Computed values

monoclinic Ca2AgZn2 (C2/c) | r2SCAN | compression modulus: 44 GPa
trigonal Zr3SnCN (P-3m1) | r2SCAN | compression modulus: 168 GPa
triclinic TiNb2Mo6 (P-1) | r2SCAN | compression modulus: 229 GPa
monoclinic Co3O2F4 (P2_1/c) | r2SCAN+U | compression modulus: 140 GPa
orthorhombic BaIr2Ga3 (Cmcm) | r2SCAN | compression modulus: 113 GPa
HoFeO3 (Pnma) | r2SCAN+U | compression modulus: 199 GPa
rhombohedral V6C3N (R3) | r2SCAN | compression modulus: 281 GPa
tetragonal Rb2HgSiTe4 (I-42m) | r2SCAN+rVV10 | compression modulus: 21 GPa